First-principles data

| crystal | space group | theory | remark | B/G | longitudinal wave speed c_L [km s⁻¹] | speed of sound (transverse waves) [km s⁻¹] | v_m [km s⁻¹] | Debye characteristic temperature [K] | minimum lattice contribution to the thermal conductivity [W/m·K] |
|---|---|---|---|---|---|---|---|---|---|
| Mg2ZnIn | P4/mmm | DFT (r2SCAN) | metallic, and in good metals electrons carry most of the heat | 2.27 | 4.15 | 2.19 | 2.45 | 268 | 0.64 |